crystal & space group & case & theory & remark & result \\
\hline
gas-phase oxidative addition Pt(acac)2 + Si2H6 → Pt(SiH3)2(acac)2 & - & acac: acetylacetonate & transition-state theory with Eckart tunneling on r2SCAN-D4//ωB97X-D3(BJ) & the same calculation in ωB97M-V missed its lab check on rates; may be far slower at low pressure & log₁₀ of the rate coefficient in cm³ molecule⁻¹ s⁻¹ at 100 °C in the high-pressure limit -27.3; log₁₀ of the rate coefficient in cm³ molecule⁻¹ s⁻¹ at 200 °C in the high-pressure limit -24.5; log₁₀ of the rate coefficient in cm³ molecule⁻¹ s⁻¹ at 300 °C in the high-pressure limit -22.7; log₁₀ of the rate coefficient in cm³ molecule⁻¹ s⁻¹ at 400 °C in the high-pressure limit -21.4 \\
MgO & Fm-3m & B on Mg's site, neutral, 1 unpaired electron, B relaxed off the site, 1e20 defects/cm³ & HSE06 (partly with r2SCAN force constants) + T-matrix and Boltzmann transport & the same calculation in r2SCAN missed its lab check; leaves out scattering by the defect's spin or reorientation & avg. phonon-defect scattering rate (ΔM only, f = 2 THz) 0.027 ns⁻¹; avg. phonon-defect scattering rate (ΔM only, f = 3 THz) 0.14 ns⁻¹; avg. phonon-defect scattering rate (ΔM only, f = 4 THz) 0.43 ns⁻¹; avg. phonon-defect scattering rate (ΔM only, f = 6 THz) 2.2 ns⁻¹; avg. phonon-defect scattering rate (ΔM only, f = 8 THz) 9.2 ns⁻¹; avg. phonon-defect scattering rate (ΔM only, f = 12 THz) 15 ns⁻¹ \\